First-principles data

* monoclinic AgHgS (P2_1/c), neutral V_Ag defect: DFT-r2SCAN change of the net moment by a vacancy 0.00 μB
* tetragonal NbO6RuSr2 (I4/m): DFT-r2SCAN density 6.15 g/cm³, energy above competing phases 7 meV/atom, cohesive energy 6.01 eV/atom, states at Fermi level 0.33 per eV per atom
* Zn3BeS4 (R3m): DD-r2SCANH with spin-orbit coupling computed band gap 4.43 eV
* LaTh2As3 (Immm): r2SCAN+rVV10 volume 27.6 Å³ per atom
* tetragonal AgScTe2 (P-42_1m): r2SCAN+rVV10 density 6.40 g/cm³, energy above competing phases 18 meV/atom, cohesive energy 3.99 eV/atom
* orthorhombic La3Pd4Zn4 (Immm): DFT-r2SCAN density 8.14 g/cm³, energy above competing phases -10 meV/atom, cohesive energy 3.82 eV/atom, states at Fermi level 0.49 per eV per atom
* monoclinic As2BaSe4 (P2_1/c): r2SCAN+rVV10 bulk modulus 27 GPa
* tetragonal Al2CaZn2(110) surface (I4/mmm): r2SCAN+rVV10 surface energy 1.29 J/m²
* La2SiO5 (P21/c): DFT-HSE06 volume 14.7 Å³ per atom
* orthorhombic Ba5O2P2 (Ima2): DD-RSH-CAM with spin-orbit coupling computed band gap 2.17 eV
* cubic Fe15Ir (Pm-3m): DFT-r2SCAN volume 12.0 Å³ per atom
* triclinic C16InNb7Zr8 (P-1): DFT-r2SCAN formation energy -0.69 eV per atom
* monoclinic Ba2CaP2 (P2_1/c): DD-r2SCANH with spin-orbit coupling excess of the least direct gap over the band gap by DD-r2SCANH 0.00 eV
* C49 TiSi2 (Cmcm): DFT (LDA) shear modulus 122 GPa, Young's modulus 286 GPa [expt.: TiSi2 (C49, Cmcm): Young's modulus 142 GPa (film, wafer curvature); TiSi2 (Fddd): shear modulus 115 GPa]
* Nb2OF8 (P2/c): DFT-r2SCAN net magnetic moment 0.00 μB per atom
* tetragonal BiOS (I4/mmm): HSE06 with spin-orbit coupling computed band gap 0.92 eV